- CH3OH adsorbed on Rh(211) precovered with 1.7 (MeCp) per nm², 1.78 nm² cell: r2SCAN+rVV10//rev-vdW-DF2 (remark: the same calculation in rev-vdW-DF2 missed its lab check on clean surfaces; the layer has a lower arrangement that the search missed; the slab's lower magnetic state isn't used; the clean surface's cell may differ in width) change in adsorption energy from the clean surface (positive if weaker) 0.04 eV
- COOH on the (321) surface of molybdenum precovered with 1.2 C6H6 species per nm², 1.67 nm² cell: r2SCAN+rVV10//rev-vdW-DF2 (remark: the same calculation in rev-vdW-DF2 missed its lab check on clean surfaces; the clean surface's cell may differ in width) change in adsorption energy from the clean surface (positive if weaker) -0.01 eV
- atomic N coadsorbed with a pre-existing Cl adlayer (3.9 atoms nm⁻²) on Si-terminated NbSi2(10-12), 1.53 nm² cell: optB88-vdW//rev-vdW-DF2 (remark: the same calculation in rev-vdW-DF2 missed its lab check on clean surfaces; the surface itself rearranges) change in adsorption energy from the clean surface (positive if weaker) -0.09 eV
- SiH3SiHSiH3 adsorbed on Si-terminated CoSi2(111) precovered with 1.3 iPr-amd per nm², 1.49 nm² cell, iPr-amd: N,N'-diisopropylacetamidinate: optB88-vdW//rev-vdW-DF2 (remark: the same calculation in rev-vdW-DF2 missed its lab check on clean surfaces; an adsorbed state may be short-lived; a bond is so stretched that an adsorbate may be little more than its pieces; the clean surface was searched harder than the layer; the clean surface's cell may differ in width) change in adsorption energy from the clean surface (positive if weaker) 0.51 eV
- IrCp(CO)2 adsorbed on Ir(111) precovered with 5.6 NH per nm², 1.61 nm² cell: r2SCAN+rVV10//rev-vdW-DF2 (remark: the same calculation in rev-vdW-DF2 missed its lab check on clean surfaces; the layer rearranges into a lower form than its reference; an adsorbate's ring lies on the surface, and has nearly left its metal; the layer has a lower arrangement that the search missed; the search may have missed a lower arrangement of the layer; it binds differently on the clean surface) change in adsorption energy from the clean surface (positive if weaker) 1.15 eV